First-principles data

According to r2SCAN meta-GGA, cubic Sc6InGa in Fm-3m, No. 225 has a density of 4.25 g/cm3, a signed distance to the hull of all other phases (positive above) of 45 meV/atom, a cohesive energy of the solid of 4.03 eV/atom and a DOS at EF of 0.62 per eV per atom.
At the r2SCAN+rVV10 level, tetragonal CsHf8Nb8Si16Sb9Te7 in P4mm, No. 99 shows a ΔEf of -0.6 eV/atom.
At the r2SCAN+rVV10 level, a neutral Ge vacancy defect in tetragonal Be2GeTe4 in I-4, No. 82 (germanium-rich environment) shows a formation enthalpy of 2.5 eV.
According to GGA-PBEsol, LiLaO2 in P21/c has a density of 5.77 g/cm3 and a signed distance to the hull of all other phases (positive above) of 3 meV/atom.
According to r2SCAN+DMFT at 600 K, monoclinic Li5V12O30 in C2/m, No. 12 (double counting: following, kelvin: 600) has a magnetic-ion share of the DMFT DOS at the gap edge where that share is smaller (0 if gapless or if a wide band sets the gap) of 0.00 %.
At the r2SCAN meta-GGA level, cubic Ba4Ga3TcO12 in Im-3m, No. 229 shows a ΔEf of -2.4 eV/atom.
According to r2SCAN+U+rVV10, rhombohedral LiTiV2F15 in R3c, No. 161 has an exfoliation energy of 15.1 meV Å⁻².
At the r2SCAN meta-GGA level, Ag3V(SO4)3 in P-1 shows a ΔEf of -1.3 eV/atom.
According to r2SCAN meta-GGA, a (150) slab of orthorhombic CaAcGe3 in Cmcm, No. 63 has an E_vac − EF of 3.0 eV.
According to r2SCAN+U, Rb2CoWTe2O12 in C2/m has a site magnetic moment (max.) of 0.95 μB, a volume magnetization μ0M of 0.00 T and a lowest energy among non-FM spin configurations, referenced to FM of -1 meV per magnetic atom.
According to r2SCAN+rVV10, CsCdThPSe2 in Cmc21 has a net magnetization of 0.0 μ_B/atom.
At the r2SCAN+rVV10 level, tetragonal BaLaSbO in P4/nmm, No. 129 shows a shear elastic modulus of 30 GPa and an E of 76 GPa.
At the r2SCAN meta-GGA level, Mn3N in Pmma shows a mean atomic volume of 12 Å³/atom.
At the r2SCAN meta-GGA level, the (111) surface of Dy2Hf2O7 in Fd-3m (remark: may be polar) shows a specific surface energy of 1.6 J m⁻².
At the r2SCAN meta-GGA level, Ta21Se4S3 in Cm shows a mean atomic volume of 18 Å³/atom.
At the r2SCAN meta-GGA level, a (0001) slab of trigonal Ta4Au2C3 in P-3m1, No. 164 (slab: large) shows a meta-GGA (r2SCAN) adsorption energy for *F of -0.02 eV.
According to GGA-PBEsol, a (170) slab of orthorhombic Nd2NiIn in Cmcm, No. 63 (non-spin-polarized) has an E_vac − EF of 3.3 eV.
At the HSE06 hybrid DFT level, triclinic Sr3Hg9TeS11 in P1, No. 1 shows a bandgap calculated with spin–orbit coupling (SOC) of 2.23 eV.
According to r2SCAN meta-GGA, orthorhombic RbMn7Ge2 in Cmcm, No. 63 has a ΔEf of -0.1 eV/atom.
According to r2SCAN meta-GGA, a (001) slab of triclinic La8PtTa6MoO32 in P1, No. 1 (remark: may be polar) has a specific surface energy of 1.1 J m⁻².
At the HSE06 hybrid DFT level, In5SbAs4 in I-4 shows a net magnetization of 0.0 μ_B/atom.
According to r2SCAN+rVV10, rhombohedral Ge3Ir2Te3 in R-3, No. 148 has a density of 9.05 g/cm3, a signed distance to the hull of all other phases (positive above) of -34 meV/atom and a cohesive energy of the solid of 4.75 eV/atom.
According to r2SCAN meta-GGA, hexagonal LaCuSb in P63/mmc, No. 194 has a mean atomic volume of 25 Å³/atom.
According to HSE06, as a correction to r2SCAN+rVV10, a (100) slab of tetragonal KMgAs in P4/nmm, No. 129 (atoms: as cut) has an IP (HSE06) of 4.28 eV and an electron affinity (EA) from the HSE06 hybrid functional of 1.99 eV.